1. MnIr3Al2 [P4/mmm]: optB86b-vdW+SOC DOS near EF (about ±0.4 eV) 0.420 states/eV per atom, max. atomic spin moment ms 3.453 μB, maximum on-site orbital magnetic moment (absolute value) 0.049 μB
2. ZnPd4Sc2Y [R-3m]: rev-vdW-DF2 DOS near EF (about ±0.4 eV) 0.629 states/eV per atom
3. Al3Cu2 [P-3m1]: r2SCAN+SOC DOS near EF (about ±0.4 eV) 0.231 states/eV per atom
4. V3Mn2Al2 [R-3m]: r2SCAN meta-GGA (remark: doubtful) DOS near EF (about ±0.4 eV) 0.664 states/eV per atom, spin polarisation of the electronic states near the Fermi level 19.19 %, max. atomic spin moment ms 2.881 μB
5. Ta3WCo8 [P3m1]: r2SCAN meta-GGA DOS near EF (about ±0.4 eV) 1.368 states/eV per atom
6. Sc5Fe2Cu [Fmmm], Au substituting for Cu, 1 in 4: DFT (PBEsol) DOS near EF (about ±0.4 eV) 1.104 states/eV per atom
7. MgScIr4Ga2 [P4/mmm], neutral Ga-on-Mg antisite, 32-atom cell: MS1 DOS near EF (about ±0.4 eV) 0.162 states/eV per atom
8. In8CuCoPd2 [I4/mmm]: HSE12s DOS near EF (about ±0.4 eV) 0.350 states/eV per atom, highest zone-center phonon frequency of the computed cell 201.4 1/cm
9. AlB2-type yttrium diboride, Ca incorporated on the Y sublattice (Ca_Y), 1 in 8: r2SCAN+rVV10 DOS near EF (about ±0.4 eV) 0.293 states/eV per atom
10. MgCu2-type Al2Tm, neutral vacancy on the Tm sublattice (V_Tm), 24-atom cell: DFT (PBEsol) DOS near EF (about ±0.4 eV) 2.542 states/eV per atom, spin polarisation of the electronic states near the Fermi level -78.64 %, net magnetic moment of the simulation cell (spin only) 9.48 μB, max. atomic spin moment ms 1.350 μB
11. BiAuPd2 [Fm-3m]: r2SCAN+SOC DOS near EF (about ±0.4 eV) 0.377 states/eV per atom
12. AlMoN2 [P3m1], C incorporated on the N sublattice (C_N) (next to 3 Al and 1 Mo), 25% C: rev-vdW-DF2 DOS near EF (about ±0.4 eV) 0.450 states/eV per atom
13. Cu2AgCo2 [R-3m]: r2SCAN+rVV10 DOS near EF (about ±0.4 eV) 0.548 states/eV per atom, spin polarisation of the electronic states near the Fermi level -51.69 %, max. atomic spin moment ms 1.944 μB
14. half-Heusler MgNiSb [F-43m]: HISS DOS near EF (about ±0.4 eV) 0.342 states/eV per atom
15. kotulskite (palladium monotelluride) [P63/mmc]: r2SCAN+SOC DOS near EF (about ±0.4 eV) 0.507 states/eV per atom
16. TiScO [P4/nmm], neutral vacancy on the Sc sublattice (V_Sc), 24-atom cell: DFT (PBEsol) DOS near EF (about ±0.4 eV) 0.682 states/eV per atom
17. SnInZn [F-43m], Al incorporated on the Zn sublattice (Al_Zn), 1 in 8: HISS DOS near EF (about ±0.4 eV) 0.386 states/eV per atom
18. Pd4HfMg3 [I4/mmm], neutral C interstitial (C_i), 32-atom cell: r2SCAN meta-GGA DOS near EF (about ±0.4 eV) 0.443 states/eV per atom
19. G-phase Al12Mn, Ga incorporated on the Al sublattice (Ga_Al), 1 in 24: OFR2 DOS near EF (about ±0.4 eV) 0.308 states/eV per atom
20. CoAu3Cu2Sn6 [C2/m]: DFT (PBEsol) DOS near EF (about ±0.4 eV) 0.408 states/eV per atom, Hill-averaged shear modulus GH 36.42 GPa, VRH-averaged elastic modulus E 97.09 GPa, Voigt-Reuss-Hill Poisson ratio ν_VRH 0.333, longitudinal sound velocity vl (polycrystalline) 3.748 km/s, vt (polycrystal) 1.877 km/s
21. WC-type zirconium monotelluride: optB86b-vdW DOS near EF (about ±0.4 eV) 0.282 states/eV per atom
22. NiLa2S [Cmcm], neutral S interstitial (S_i), 32-atom cell: DFT (PBEsol) (remark: doubtful: it relaxed to a cell whose proportions differ from the given one's by over 8%) DOS near EF (about ±0.4 eV) 0.719 states/eV per atom
23. Mo2NbTa3 [P4/mmm], neutral Nb-on-Ta antisite defect (Nb_Ta) (8-fold site), 24-atom cell: DFT (PBEsol) DOS near EF (about ±0.4 eV) 0.970 states/eV per atom
24. Au7Sb3 [P-1], neutral Au vacancy (site 1 of 4), 30-atom cell: rev-vdW-DF2 DOS near EF (about ±0.4 eV) 0.386 states/eV per atom
25. SnVW2S8 [Cm], Cr incorporated on the W sublattice (Cr_W) (site 1 of 2), 1 in 4: rVV10 (remark: doubtful) DOS near EF (about ±0.4 eV) 0.428 states/eV per atom, spin polarisation of the electronic states near the Fermi level 9.49 %, net magnetic moment of the simulation cell (spin only) 0.166 μB, max. atomic spin moment ms 1.529 μB
26. BiIn3Ni2 [Fmm2]: optPBE-vdW DOS near EF (about ±0.4 eV) 0.497 states/eV per atom
27. Al6AgSr [P4/mmm]: HSE06 hybrid DFT DOS near EF (about ±0.4 eV) 0.231 states/eV per atom
28. NbMo2TiTe4Se4 [Pm]: optB88-vdW DOS near EF (about ±0.4 eV) 0.654 states/eV per atom
29. FeIr4ZnGa2 [P4/mmm]: optPBE-vdW DOS near EF (about ±0.4 eV) 0.435 states/eV per atom, spin polarisation of the electronic states near the Fermi level -30.87 %, max. atomic spin moment ms 3.119 μB
30. In6ScCa [P4/mmm], neutral vacancy on the Sc sublattice (V_Sc), 32-atom cell: optB88-vdW DOS near EF (about ±0.4 eV) 0.515 states/eV per atom
31. Ru6NbTa2Ti3 [P4mm], neutral vacancy on the Ru sublattice (V_Ru) (next to 2 Nb and 6 Ti), 24-atom cell: HSE06 hybrid DFT DOS near EF (about ±0.4 eV) 0.423 states/eV per atom
32. SrLa2Sn2 [P4/mbm], In substituting for Sn, 1 in 12: r2SCAN meta-GGA DOS near EF (about ±0.4 eV) 0.700 states/eV per atom